Simulation summary

With r2SCAN+U, we obtain for K₂InVF₆ (space group P-1, #2) a hole eff. mass (3° from [11−1]) of 5.7 m0 and a hole eff. mass (2° from [1−11]) of 12 m0.
Calculations on MgZrNi2 (space group Fm-3m) with r²SCAN yield an elastic modulus c11 of 186 GPa, an elastic modulus c12 of 99.3 GPa and an elastic modulus c44 of 67.5 GPa.
With HSE06, we obtain for Rb₂ZrCl₂F₄ (space group C2/m, #12) a computed direct band gap of 6.66 eV and a computed band gap including spin-orbit coupling of 6.64 eV.
Calculations on Ba₄GaNb₃O₁₂ (space group Im-3m, #229) with r²SCAN yield a number of 5p electrons per barium atom in filled states of 5.9, a barium 5p band centre (filled states only, Fermi level at zero) of -13.50 eV, a number of 4s electrons per gallium atom in filled states of 0.5, a gallium 4s band centre (filled states only, Fermi level at zero) of -8.84 eV, a number of 4p electrons per gallium atom in filled states of 0.7 and a gallium 4p band centre (filled states only, Fermi level at zero) of -6.57 eV.
With r²SCAN, we obtain for MnPd6Au2 (space group P-1) a N(EF) of 0.63 per eV per atom.
With r2SCAN+rVV10, we obtain for magnesium indium telluride (space group P-42m, #111) a DOS effective mass md* of the conduction band of 0.17 m0, an effective density of states in the conduction band at room temperature of 1.8e+18 per cm³, an E_CB2 − E_CB1 of 0.00 eV, a hole effective mass of 0.77 m0, an effective hole mass for density of states calculations of 2.1 m0 and an effective density of states for holes at room temperature of 7.5e+19 per cm³.
With r2SCAN+U, we obtain for NiMnP2O7 (space group C2) a mean Bader charge on nickel atoms of 1.45 e, a mean Bader charge on manganese atoms of 1.61 e, a mean Bader charge on phosphorus atoms of 3.89 e and a mean Bader charge on oxygen atoms of -1.55 e.
Calculations on CsLiTiSe3 (space group Cmcm) with HSE06 yield a computed direct band gap of 1.74 eV and a computed band gap including spin-orbit coupling of 1.65 eV.